Calculated properties

r²SCAN gives Bi on Y's site in cubic Y2O3 in Ia-3 (on the Y site with 6 O neighbours at a mean 2.28 Å, net spin 0 μB at charge 0 and 1 μB at charge -1) (remark: one charge is never the lowest (negative U); the host also self-traps holes; such values missed their lab check) an emission width at 0 K (hole capture at charge -1) of 0.47 eV.

PW6B95-D3(BJ)//ωB97X-D3(BJ) predicts that the product-side complex in the gas-phase protolytic ligand exchange WOF4 + HBr → WOBrF3 + HF (calculated as a singlet) (remark: not checked against measurements) has an enthalpy at 298 K relative to the separated reactants of -8.0 kJ/mol.

PBEsol on rescaled r2SCAN geometries gives a self-supporting film (orientation (101), thickness 0.33 nm) of Pt2Si in No. 139 ([010] transport at 300 K, 3 atomic layers, two Pt-terminated surfaces with an as-cut outer Pt–Si interlayer distance of 0.82 Å) (remark: not checked against measurements) a ballistic conductance per width (Fermi level shifted by -0.2 eV) of 4.64 G₀/nm, a ballistic conductance per width (Fermi level shifted by -0.1 eV) of 4.58 G₀/nm, a ballistic conductance per width (Fermi level shifted by +0.1 eV) of 3.04 G₀/nm and a ballistic conductance per width (Fermi level shifted by +0.2 eV) of 2.36 G₀/nm.

r²SCAN predicts that Mg on Pd's site in amorphous Pd80Si20 (mean over sites) (remark: not checked against measurements; a learned potential made the glass; only 1 site gave a value; sites were chosen for an easy hop of the host's atom) has a barrier to hop into a neighbouring Pd vacancy of 0.17 eV.

r2SCAN ΔSCF on r2SCAN+rVV10 geometries predicts that an As atom (bonded to 3 H, and to Hf of the surface) of intact adsorbed AsH3 on fluorinated monoclinic HfO2(001), with 7.6 bridging F per nm² (coverage 0.95 per nm²) (remark: its lab check passed, but had no case like this; one of several forms of this termination; the surface is metastable, as it has a lower form; its calibration, in a metal, may not carry over) has a core-level As 3d5/2 binding energy (from the vacuum level of the adsorbate-free surface, calibrated to one measured line) of 48.93 eV.

HSE06 on r2SCAN geometries gives an O atom (neighbours Ga at 1.89 Å (which has 4 O), Ga at 1.97 Å (4 O), Ga at 2.02 Å (4 O); 2.01 Å from the defect) at an O vacancy (charge +1; the missing O was bonded to 3 Ga; nearest metals Ga at 1.9 Å, Ga at 2.2 Å, Ga at 3.1 Å, Ga at 3.1 Å and Ga at 3.2 Å) in amorphous Ga2O3 (remark: not checked against measurements; a learned potential made the glass; this form is never the stable one in HSE06) an isotropic ¹⁷O hyperfine coupling of -106 MHz, a principal ¹⁷O hyperfine value (smallest in size) of -91.0 MHz, a principal ¹⁷O hyperfine value (middle in size) of -91.0 MHz and a principal ¹⁷O hyperfine value (largest in size) of -136 MHz.

HSE06 predicts that beryllium at the silicon position (Be_Si) in 3C-SiC (3C polytype, charge 0, spin 1, about C2v symmetry, nucleus: C with 4 Si at 1.89 to 1.90 Å, 3.0 Å from the atom with the most spin, mean of 2 alike) has a principal ¹³C hyperfine value (smallest in size) of 2.71 MHz, a principal ¹³C hyperfine value (middle in size) of 2.86 MHz, a principal ¹³C hyperfine value (largest in size) of 11.0 MHz and a core-polarization part of the isotropic ¹³C hyperfine coupling of -2.98 MHz.

PBEsol on r2SCAN geometries predicts that Pd impurity in HfN in No. 225 (rich limits from the elemental reference phases or the onset of spontaneous vacancy formation, neglecting secondary compound phases) (remark: not checked against measurements) has an equilibrium activation energy of diffusion as an interstitial, from its most stable site (Hf-rich) of 6.81 eV and an equilibrium activation energy of diffusion as an interstitial, from its most stable site (N-rich) of 7.99 eV.

RPBE ΔSCF on r2SCAN+rVV10 geometries predicts that a Ti atom (bonded to 4 I, and to Co and 3 Si of the surface) of intact adsorbed TiI4 on pristine CoSi2(111) terminated by a complete Si–Co–Si triple layer (at a coverage of 0.91/nm²) (remark: not checked against measurements; partly dissociated, with a bond stretched by over 18%; at best metastable, as a reacted form is lower; less sure for a transition metal in a compound) has a core-level Ti 2p3/2 binding-energy shift (relative to Ti bonded to 4 I in gaseous titanium tetraiodide, after adding the adsorbate-free surface's work function) of -2.95 eV.

one-shot HSE06 on r2SCAN+rVV10 orbitals and geometries gives an unsupported 6-cation-layer (001) slab cleaved from ferroelectric o-ZrO2 (Pca21) (polarization along c, 1×2 cell, OH⁻-capped positive face and H⁺-capped negative face with 2 of each per cell, 1 Nb replacing Zr and 1 N replacing O per 53 Å² cell, dopants in the outermost cation layer of the OH⁻-capped face) (remark: not checked against measurements; includes a lasting rearrangement of the host) a solution energy (taking up monoclinic NbON and giving off monoclinic ZrO2) of -0.629 eV per Nb.

r²SCAN gives an H atom (neighbours Zn at 1.72 Å (which has 4 O), In at 1.76 Å (4 O); nearest O at 2.22 and 2.64 Å) at interstitial H (charge -1; as H on metal; nearest metals Zn at 1.7 Å, In at 1.8 Å, Zn at 2.8 Å, Ga at 3.1 Å and In at 3.2 Å) in amorphous multicomponent oxide with In, Ga and Zn cations in a mole ratio of 3:1:1 (remark: such values missed their lab check, which had only other elements; a learned potential made the glass; usually not the lowest form at this charge) a quadrupole coupling C_Q of ²H of 0.068 MHz and a field-gradient asymmetry η of 0.32.

r2SCAN+rVV10 gives the band of the rock of CH3 bonded to Si (mixed with the antisymmetric Si-C stretch of CH3 bonded to Si; the 3rd highest in wavenumber of 3 such; 2 modes per cell) at the reacting site before the step O-SiMe3* + Si2Cl6 → O-Si(SiCl3)Cl2* + SiMe3Cl (earlier: SiMe3(NMe2) binds at O-H and loses NMe2 as HNMe2; SiCl3 = trichlorosilyl) on low-cristobalite SiO2(101) (single-silanol coverage: 4.9 nm⁻²) (in-plane cell area of 1.6 nm²) (remark: such values missed their lab check in r2SCAN+rVV10; less sure, as it couples to atoms that were held) a harmonic wavenumber of the band's lowest mode of 665 cm-1 and a harmonic wavenumber of the band's highest mode of 694 cm-1.

GGA-PBEsol predicts that antisite mixing between the sublattices of Co2Si in No. 62 (LRO parameter η = 0.51 (η = 1 perfectly ordered, η = 0 random), spins initialized parallel) (remark: a cell changed shape, which a film might not allow) has a shortest distance from Si to the nearest Si of 2.35 Å, a shortest distance from Si to the nearest Co of 2.18 Å and a shortest distance from Co to the nearest Co of 2.30 Å.

PBEsol on r2SCAN geometries predicts that the recoil ejection of Ga from the surface of clean GaP(110) surface (Ga sitting 0.60 Å below the top atom, 3-fold coordinated to substrate P, kicked straight out along the normal, lateral cell area 1.25 nm², 0 K) (remark: not checked against measurements) has a frozen-atom removal energy (to take neutral Ga far away with every atom frozen) of 6.65 eV.

PBE0-D3(BJ) on r2SCAN+rVV10 geometries predicts that one Ar atom in amorphous SnO2 (at one cell's lowest site, centred 2.3 Å from the nearest atom of the undisturbed glass, closest contact Ar to O 2.60 Å) (remark: not checked against measurements; a learned potential made the glass) has a solution energy (from the free gas, negative if bound) of 1.14 eV.

LC-ωPBE-D3(BJ)/SMD//B3LYP-D4 gives the breaking of the Si-N bond by OH⁻(aq) in SiN_x modeled as the cluster SiF3-N(SiH3)2 (1 further explicit water, etchant at 1 mol/L, associative path) (remark: this method missed its lab check; the change with temperature is unreliable; with so few waters the barrier may be far off; ωB97M-V's Si-N barriers are far below those from measured etch rates) a log10 of the Eyring rate per bond in s⁻¹ (80 °C, 1 mol/L of etchant) of -0.9.

ωB97M(2) with measured sublimation enthalpies and rev-vdW-DF2's formation energy of the solid gives the reaction Ti(N(CH3)2)4(g) + 2 SiH3Cl(g) → TiSi2(s) + 2 HN(CH3)2(g) + 2 CH3NCH2(g) + 2 H2(g) + 2 HCl(g) (remark: the same calculation in ωB97M-V missed its lab check) a reaction enthalpy at 298 K of 3.06 eV.

r2SCAN+rVV10 predicts that N2 on NH-terminated θ-TaN(0001), a complete NH layer occupying the next N sites (molecularly adsorbed at 1.12 per nm²) (remark: not checked against measurements; an idealized termination) has an adsorption energy (negative if bound) of -0.12 eV.

r²SCAN gives a Si dangling bond (backed by three Si) near the interface of Al2O3 on Si(001) (0.5 Å into the Si from interface 2, the lower (001) face of Si against Al2O3, total charge -1, reaction: Si-H + H in a bond of the channel → bare Si + H2) (remark: one path at one site in one model; the bonds that change differ from those named; the same calculation in HSE06 missed its lab check) an energy of the initial state relative to the neutral dangling bond alone, H2 in the gas and an electron at the conduction edge of Si of -0.15 eV, an energy of the transition state relative to the neutral dangling bond alone, H2 in the gas and an electron at the conduction edge of Si of 0.87 eV and an energy of the final state relative to the neutral dangling bond alone, H2 in the gas and an electron at the conduction edge of Si of -0.17 eV.

r2SCAN on r2SCAN+rVV10 geometries predicts that a surface Zn atom (bonded to 4 O; 1.3 Å below the adsorbate-free surface's top heavy atom; Zn-O 1.97 to 2.08 Å; one of 2 alike) beside reacted SiH4 (split into SiH3 (on O) and H (on Zn)) on hydroxylated wurtzite ZnO(0001), with 5.6 bridging OH per nm² (coverage 0.92 per nm²) (remark: the slab has an unscreened polarization field; other products may be lower) has a Bader charge of Zn (ground state) of 1.29 e and a Bader charge of Zn (with the core hole, counting its charge) of 1.86 e.

HSE06 gives Ni on La's site in hexagonal La2O3 in P-3m1 (charge -2, spin 1/2, about C1 symmetry, nucleus: La with 7 O at 2.37 to 2.72 Å and 1 Ni at 3.02 Å, 3.02 Å from the atom with the most spin) (remark: hardly checked against measurements for such a metal; the isotropic part lacks core polarization) an isotropic ¹³⁹La hyperfine coupling a of -5.76 MHz and an axial ¹³⁹La hyperfine coupling b (A∥ = a + 2b) of -0.66 MHz.

HSE06-D3(BJ)//r2SCAN+rVV10 gives the reaction CH3(g) + H* → CH4(g) (abstraction by a radical) at a surface Si atom on H-terminated Si(001)-(2×1) (in-plane supercell area of 2.36 nm²) (remark: its k-points omit Γ, so the gap may be too wide) a computed gap of the thin slab with its surface states (before the step) of 2.41 eV, a highest occupied level of the slab (before the step, relative to vacuum) of -5.62 eV, a lowest unoccupied level of the slab (before the step, relative to vacuum) of -3.21 eV, a computed gap of the thin slab with its surface states (at the transition state) of 2.31 eV, a computed gap of the thin slab with its surface states (after the step, with any gaseous product gone) of 1.57 eV and a highest occupied level of the slab (after the step, with any gaseous product gone, relative to vacuum) of -5.33 eV.

r2SCAN+rVV10 predicts that the removal of one surface atom as RhO2(g) on clean Rh(111) surface after uptake of 24.1 O atoms/nm² (surface area of 0.75 nm² per cell) (remark: not checked against measurements; a rebuilt layer, which a real surface needn't reach; an upper bound; r2SCAN+rVV10's magnetism here may be an artefact) has a removal energy (at the easiest site found, with any ligands taken from the surface) of 6.69 eV.

r2SCAN ΔSCF on r2SCAN+rVV10 geometries gives an N atom (in H3N2; bonded to 2 H and N, and to Ga of the surface; donating an H bond to N) of the adsorbed product of the step N2H4 → NHNH2* + H* (N2H4 dissociates at a bond to H) on clean GaN(10-10) (at a coverage of 1.01/nm²) (remark: its lab check passed, but had no case like this; the product may have lower forms) a core-level N 1s binding energy (from the vacuum level of the adsorbate-free surface, calibrated to one measured line) of 405.69 eV, a core-level N 1s binding-energy shift (relative to the substrate's own line) of 3.90 eV, an initial-state part of the N 1s shift (relative to the substrate's own line) of 2.42 eV and a final-state (screening) part of the N 1s shift (relative to the substrate's own line) of 1.48 eV.

r2SCAN+rVV10//rev-vdW-DF2 gives fluorine-assisted abstraction Si2H6* + F* → SiH3SiH2* + HF* on Mo(321) precovered with 10.8 F per nm² (in-plane cell area 1.11 nm²) (remark: the same calculation in rev-vdW-DF2 missed its lab check on clean surfaces' barriers; an adsorbate has partly split; an adsorbed state may be short-lived; it may split as it lands; the barrier may be far too high, as the path may not begin at the reactant's lowest pose) an activation barrier from the separately adsorbed reactants of 2.62 eV.

r²SCAN predicts that an In atom (bonded to 5 O; 2.92 Å from the defect) at two interstitial H from a split H2 (charge 0; as one H on metal and a hydroxyl; the metals nearest to either H are Zn at 1.7 Å, Zn at 2.0 Å, In at 2.5 Å, In at 2.6 Å and In at 2.6 Å) in amorphous multicomponent oxide with In, Ga and Zn cations in a mole ratio of 5:1:3 (remark: not checked against measurements; a learned potential made the glass; with the core hole its sign may differ) has an initial-state In 1s binding-energy shift (relative to its element's mean in the defect-free film) of -0.10 eV and an initial-state In 1s binding-energy shift (relative to the same atom without the defect) of -0.01 eV.

HSE06 ΔSCF on r2SCAN+rVV10 geometries predicts that a Cl atom (bonded to Hf; one of 4 alike) of intact adsorbed HfCl4 on a-Si2N2O terminated by NH2 (1.7 nm⁻²), OH (3.4 nm⁻²) and NH (3.4 nm⁻²) (at a coverage of 0.85/nm²) (remark: its lab check passed, but had no case like this; one small patch, and a learned potential made the glass; the surface is metastable, as it has a lower form) has a core-level Cl 2p3/2 binding energy (from the vacuum level of the adsorbate-free surface, calibrated to one measured line) of 203.64 eV.

ωB97X-D3(BJ) predicts that the gas-phase protolysis YCp3 + HI → YCp2I + CpH has a Y-C distance (reacting bond in the first reactant) of 2.64 Å, a Y-C Mayer bond order (reacting bond in the first reactant) of 1.49, a Hirshfeld charge on the Y in the first reactant of 0.56 e, a H-I distance (reacting bond in the second reactant) of 1.61 Å and a H-I Mayer bond order (reacting bond in the second reactant) of 0.99.

RPBE on rescaled r2SCAN geometries gives an interstitial sulfur atom (S_i) in WSi2 in No. 139 (S2 partial pressure of 1 bar, provided no compound precipitates) (remark: not checked against measurements) a log10 of the solubility in S atoms per host atom (100 °C) of -89.2, a log10 of the solubility in S atoms per host atom (400 °C) of -51.8 and a log10 of the solubility in S atoms per host atom (800 °C) of -34.4.

LDA predicts that wurtzite-type Al0.67Sc0.33N with magnesium substituted on 2.08% and silicon on 2.08% of the cation sites (σ = 0, Al30Sc16SiMgN48 SQS (one configuration), homogeneous P reversal, wurtzite → h-BN-like → inverted wurtzite) (remark: not checked against measurements) has a switching barrier of 48.7 meV per formula unit, an energy of the reversed state relative to the start, with the dopants left in place of 6.1 meV per formula unit and a spontaneous polarization (half the charge switched along c) of 109.3 μC/cm².

HSE06 gives N on O's site with added H near the interface of amorphous HfO2 on amorphous InGaZn4O7 (2.7 Å into the amorphous InGaZn4O7 from interface 1) (remark: one site in one model; the passivant doesn't stay bonded at the defect; its depth differs with its charge; this method missed its lab check) an isotropic N-14 hyperfine coupling of the atom with the most spin (charge state +5) of 57.2 MHz.

harmonic transition-state theory on rev-vdW-DF2 predicts that Si3H8(ads) → SiH3SiH2SiH2(ads) + H(ads) on Si-terminated TaSi2(10-12), N(CH3)2-precovered at 3.9 nm⁻² (in-plane cell area 1.53 nm²) (remark: this method missed its lab check on clean surfaces' barriers; an adsorbed state may be short-lived; it may split as it lands; the surface itself rearranges; the layer rearranges into a higher form than its reference, and a lower one may exist) has a log10 of the forward rate constant in s⁻¹ (200 °C) of 6.1, a log10 of the forward rate constant in s⁻¹ (300 °C) of 6.7 and a log10 of the forward rate constant in s⁻¹ (400 °C) of 7.1.